Calculated properties

Within r2SCAN meta-GGA, Ru6HfP4 (P-6m2) is found to have a perceptual lightness L* of 77, a CIELAB red-green coordinate a* of 2, a CIELAB yellow-blue coordinate b* of -2 and a C* of 3.